{"formula": "indium bismuth selenide (InBiSe₂)", "sg": "R3m", "case": "under uniaxial strain of +0.5% in the [11̄00] direction", "xc": "rVV10", "me* [m0]": 0.13}
{"formula": "Cs₂Sr₂STe₂", "sg": "C2/m", "xc": "DFT (r2SCAN)", "me* [m0]": 0.32}
{"formula": "C₅Cl₃MnO₅Sn", "sg": "P2₁/c", "case": "(001) biaxial strain, ε = -2%", "xc": "r2SCAN+rVV10", "me* [m0]": 1.82}
{"formula": "In₃Al₂PSb₄", "sg": "C2", "case": "(001) biaxial strain, ε = +1.5%", "xc": "hybrid DFT (HSE06)", "me* [m0]": 0.06}
{"formula": "C₄H₄N₆S₂", "sg": "C2/c", "xc": "HLE16", "remark": "doubtful", "me* [m0]": 7.26}
{"formula": "calcium lutetium oxide (Ca₂Lu₂O₅)", "sg": "P4/mmm", "xc": "WC", "me* [m0]": 0.37}
{"formula": "C5H7N11O6", "sg": "P-1", "case": "at 1 GPa", "xc": "rVV10", "remark": "doubtful", "me* [m0]": 5.25}
{"formula": "Ag₂ZnSiO₄", "sg": "I4̄", "xc": "DFT (LDA)", "me* [m0]": 0.28}
{"formula": "Cd3Zn5S6Te2", "sg": "P3m1", "xc": "HISS+SOC", "me* [m0]": 0.19}
{"formula": "CH₄N₂Te", "sg": "P2₁2₁2", "xc": "r2SCAN+D3(BJ)", "remark": "doubtful", "me* [m0]": 1.32}
{"formula": "cesium palladium telluride (Cs₂PdTe₂)", "sg": "Immm", "xc": "LAK", "me* [m0]": 0.67}
{"formula": "CdBe4S3Te2", "sg": "Imm2", "case": "+1.12% shear strain between [001] and [100]", "xc": "LAK", "me* [m0]": 0.61}